Calculated properties

Calculations on Cu substituting for Ni (next to 1 Pd and 6 Te) in CoPdNi2Te6 (R3) (1 in 6) with GGA-PBEsol yield an a-axis length of 6.809 angstrom, a unit-cell edge length c of 15.81 angstrom, an average distance from the dopant site to its 7 nearest neighbors of 2.688 angstrom and a ΔV/V (per-atom volumes) of 0.727 %.
Calculations on LiMnZrS$_4$ (Imma, no. 74) with BEEF-vdW yield a net spin moment of 0.6 μB/atom.
With SevenNet-l3i5 (machine-learned potential), we obtain for a neutral aluminum-on-platinum antisite defect (Al$_{Pt}$) in PtCu$_2$Al (P4/mmm, no. 123) (supercell size: 32 atoms, reference: pure elements) a defect formation enthalpy ΔH$_f$ of 1.3 eV.
Calculations on the Ir$_3$Cu$_2$(10-11) surface (R-3m, no. 166) (9.2-Å-thick slab) with r²SCAN yield a surface energy σ of 2.6 J/m2.
With r²SCAN, we obtain for Gd substituting for Bi in Bi2O2Te (I4/mmm) (1 in 10) a density of states within about 0.4 eV of the Fermi energy of 0.022 states/eV per atom, a near-E$_F$ spin polarization of 2.12 %, a M$_{tot}$ per cell of 7 μ_B and a largest single-site spin moment (m$_{max}$) of 6.933 μ_B.
Calculations on an iron atom occupying a zinc lattice site (Fe$_{Zn}$) (site 3 of 4) in Zn$_6$SSe$_5$ (Pmm2, no. 25) (1 in every 24 substituted) with GW (G0W0 from r²SCAN) (remark: doubtful) yield a theoretical largest energy gap near the Fermi level of 1.254 eV.
With GGA-PBEsol, we obtain for a tellurium atom occupying a sulfur lattice site (Te$_{S}$) in Ag$_2$CuSbS$_4$ (I-42m, no. 121) (1 in every 16 substituted) a substitution energy of 0.5 eV.
With HSE, we obtain for the (010) surface of Fe2CoNi3 (Cmmm) (20.9 Å film) a work function of 4.4 eV.
Calculations on a neutral scandium-site vacancy (V$_{Sc}$) (next to 2 C and 1 N) in Sc$_4$CNSe$_2$ (P2/m, no. 10) (periodic cell with 32 atoms) with HISS yield a density of states within about 0.4 eV of the Fermi energy of 0.125 states/eV per atom.
With GGA-PBEsol, we obtain for the TaMo$_3$(110) surface (Fm-3m, no. 225) (6.7-Å-thick slab) a work function of 4.8 eV.
With BEEF-vdW, we obtain for Sn substituting for Al in Pd2CuAl4 (P4/mmm) (1 in 16) (remark: doubtful: it includes the strain energy of another functional's geometry) a substitution energy of 1.0 eV.
With HSE, we obtain for Mg2ZnN2 (I4/mmm) a theoretical lowest direct band-gap energy E$_{dir}$ of 1.442 eV.
With GGA-PBEsol, we obtain for a neutral antimony-on-gallium antisite defect (Sb$_{Ga}$) (site 3 of 3) in In$_3$Ga$_3$As$_4$Sb$_2$ (Pmm2, no. 25) (supercell size: 24 atoms, reference: pure elements) a defect formation enthalpy ΔH$_f$ of 1.7 eV.
With HSE, we obtain for the (10-10) surface of NiAuIn2 (P-3m1) (3.6 Å film) (remark: doubtful: it includes the strain energy of another functional's geometry) a surface energy σ of 0.9 J/m2.
Calculations on the alpha-ThCl$_4$(100) surface (6.4-Å-thick slab) with r²SCAN (remark: doubtful: the cells may differ in a second way, such as a distortion that only some of them made, so their differences needn't come from the stated change) yield a conduction band minimum below the vacuum level of 3.9 eV.
Calculations on a rubidium atom occupying a barium lattice site (Rb$_{Ba}$) (site 1 of 2) in 6H-BaRuO$_3$ (P6$_3$/mmc, no. 194) (1 in every 6 substituted) with GGA-PBEsol yield a density of states within about 0.4 eV of the Fermi energy of 0.655 states/eV per atom.
With GGA-PBEsol, we obtain for Pd8GaGe2 (Immm) a density of states within about 0.4 eV of the Fermi energy of 0.361 states/eV per atom.
Calculations on a cadmium atom occupying an aluminum lattice site (Cd$_{Al}$) (site 1 of 2) in Ga$_2$AlP$_3$ (Pm, no. 6) (1 in every 4 substituted) with LDA yield a theoretical largest energy gap near the Fermi level of 1.221 eV and a theoretical gap between the highest occupied and lowest unoccupied levels of 0.000 eV.
Calculations on the Cs$_2$RbFeF$_6$(110) surface (Fm-3m, no. 225) (13.0-Å-thick slab) with r²SCAN+rVV10 yield a largest single-site spin moment (m$_{max}$) of 4.169 μ_B.
Calculations on Sn5SiN8 (Pm) with PBEsol+D3(BJ) yield a ΔE$_{mix}$ vs. P63/m Si$_3$N$_4$ and P63/m Sn$_3$N$_4$ of 52.73 meV/atom.
With r²SCAN-L, we obtain for Cd5ZnS2Se4 (P31m) an electron band mass of 0.11 m_e.
With HSE06+D3, we obtain for a sheet of Bi3SbS2Te4 (Pm) (2 layers) (remark: doubtful) an ionisation energy of 5.0 eV.
Calculations on the Heusler YCu$_2$In(110) surface (4.6-Å-thick slab) with LDA yield a work function of 3.1 eV.
Calculations on a neutral sulfur-site vacancy (V$_{S}$) (site 4 of 8) in TaWMo$_2$S$_8$ (Pm, no. 6) (supercell size: 24 atoms, reference: pure elements) with r²SCAN+D3(BJ) yield a defect formation enthalpy ΔH$_f$ of 3.7 eV.
Calculations on the FeCoNi$_3$(110) surface (I4mm, no. 107) (3.5-Å-thick slab) with r²SCAN yield a net spin moment of 1.5 μB/atom.
With MS-B86bl, we obtain for a cadmium atom occupying an indium lattice site (Cd$_{In}$) in Mg$_2$RuIn (P6$_3$/mmc, no. 194) (1 in every 8 substituted) (remark: doubtful: it includes the strain energy of another functional's geometry) a substitution energy of 0.6 eV.
With r²SCAN, we obtain for a neutral vanadium-on-manganese antisite defect in V$_6$MnIn (Pm-3, no. 200) (supercell size: 32 atoms, reference: pure elements) a defect formation enthalpy ΔH$_f$ of -0.1 eV.
With r²SCAN, we obtain for a tin atom occupying a gallium lattice site (Sn$_{Ga}$) (next to 1 Ga and 3 Te) in a sheet of Ga$_2$TeS (1 in every 18 substituted) an a-axis length of 3.880 angstrom, a distance between the outermost atomic planes of 4.897 angstrom, an average distance from the dopant site to its 4 nearest neighbors of 2.786 angstrom and a relative change in area per atom of 1.341 %.
With r²SCAN, we obtain for CsLiCd$_3$O$_4$ (Cm, no. 8) a mean atomic volume of 16 Å³/atom.
With HSE, we obtain for the (010) surface of Ga2SSeTe (Cc) (13.7 Å film) a conduction band minimum below the vacuum level of 4.2 eV.
With PBEsol+D3(BJ), we obtain for a neutral silicon interstitial (Si$_{i}$) in Mg$_2$SiO$_4$ (I-42d, no. 122) (periodic cell with 56 atoms) a theoretical largest energy gap near the Fermi level of 2.041 eV and a theoretical gap between the highest occupied and lowest unoccupied levels of 2.041 eV. Measurements on undoped Mg2SiO4 (forsterite, olivine, Pnma) find a band gap of 8.8 eV (approximate).
With r²SCAN, we obtain for CoPt3Ni2 (C2/m) an a-axis length of 13.72 angstrom, a unit-cell parameter b of 2.694 angstrom, a unit-cell edge length c of 4.531 angstrom, a crystallographic density D$_x$ of 15.92 g/cm3, a mean nearest-neighbour distance of 2.595 angstrom and an interaxial angle β in the conventional cell of 108.5 °.